Simulation summary

Cu in Fm-3m, Ge migration by the vacancy mechanism, path: the lowest for long-range travel, on Cu's site, paired with a vacancy of Cu
functional: RPBE
remark: a rival form or path lies close; the same calculation in PBEsol missed its lab check
ΔP_min, lowest principal value of the transition-state elastic dipole tensor less the orientational average of the ground-state one (P > 0 for expansion): -0.3 eV
intermediate principal value of the saddle-point elastic dipole tensor relative to the orientation-averaged ground state (positive = expansive): 0.3 eV
ΔP_max, largest principal elastic dipole of the transition state after subtracting the orientation-averaged ground-state dipole (positive for dilatation of the crystal): 5.0 eV

HfO2 in Pca21, S migration by the interstitial mechanism, path: the lowest for long-range travel along one line, charge +2
functional: DFT-r2SCAN
remark: a rival form or path lies close; not checked against measurements
ΔP_min, lowest principal value of the transition-state elastic dipole tensor less the orientational average of the ground-state one (P > 0 for expansion): -5.5 eV
intermediate principal value of the saddle-point elastic dipole tensor relative to the orientation-averaged ground state (positive = expansive): 2.4 eV
ΔP_max, largest principal elastic dipole of the transition state after subtracting the orientation-averaged ground-state dipole (positive for dilatation of the crystal): 19.6 eV